DFT results

Formula	Method	Remark	Result
single Bi atom adsorbed on a suspended 2H-MoSe2 monolayer	HSE06 hybrid DFT	lacks dispersion, which matters here; not checked against measurements	E_form of the neutral state, Bi-rich limit (μ_Bi = bulk Bi) 2.23 eV
an adatom of H on free-standing monolayer 1T-ZrSe2	HSE06 hybrid DFT	depends on the cell's size; not checked against measurements	formation energy for charge state q = 0, with H2 gas as the source 1.02 eV
P_Se–V_Se complex with the vacancy across the layer in free-standing monolayer 2H-WSe2	r²SCAN+rVV10	not checked against measurements	formation energy when neutral (from black P and solid Se) 4.23 eV
adatom of Ti on the Se face of free-standing Janus 2H-MoSSe monolayer	rev-vdW-DF2	the same atoms are lower as another defect; not checked against measurements	neutral-defect formation energy with μ_Ti from hcp Ti 3.31 eV
Pt substituting for Mo in free-standing monolayer 2H-MoS2	rev-vdW-DF2	a lower bound, as the guest's own compounds aren't counted; not checked against measurements	formation energy of the neutral defect under Mo-rich conditions, with μ_Pt referenced to fcc Pt 5.01 eV; formation energy of the neutral defect under S-rich conditions, with μ_Pt referenced to fcc Pt 2.34 eV
N_S in free-standing monolayer GaS	rev-vdW-DF2	a lower bound, as the guest's own compounds aren't counted; not checked against measurements	E_form of the neutral defect, Ga-rich, N reference: N2 gas 0.93 eV; E_form of the neutral defect, S-rich, N reference: N2 gas 2.21 eV
P substituting for Te in free-standing monolayer 2H-MoTe2	HSE06 hybrid DFT	a lower bound, as the guest's own compounds aren't counted; not checked against measurements	zero-charge formation energy under molybdenum-rich conditions, with phosphorus from black phosphorus 0.18 eV; zero-charge formation energy under tellurium-rich conditions, with phosphorus from black phosphorus 0.68 eV
Co interstitial inside the layer of free-standing monolayer 1T-PtSe2	r²SCAN+rVV10	depends on the cell's size; not checked against measurements	neutral-defect formation energy with μ_Co from hcp Co 1.82 eV
O_Sn in free-standing monolayer SnO	HSE06 hybrid DFT	the same atoms are lower as another defect; depends on the cell's size; not checked against measurements	neutral formation energy with elemental references O2 gas and α-tin 3.37 eV; defect formation energy in the neutral charge state, Sn-rich limit 5.72 eV; defect formation energy in the neutral charge state, O-rich limit 1.02 eV
H interstitial inside the layer of free-standing monolayer 1T-ZrS2	HSE06 hybrid DFT	depends on the cell's size; the same atoms are lower as another defect; not checked against measurements	formation energy for charge state q = 0, with H2 gas as the source 1.81 eV
N substituting for S in free-standing monolayer 2H-WS2	r²SCAN+rVV10	a lower bound, as the guest's own compounds aren't counted; not checked against measurements	E_form of the neutral defect, W-rich, N reference: N2 gas 0.40 eV; E_form of the neutral defect, S-rich, N reference: N2 gas 1.68 eV
an adatom of Li on free-standing monolayer h-BN	rev-vdW-DF2	not checked against measurements	formation energy of the neutral defect relative to bulk bcc Li 1.39 eV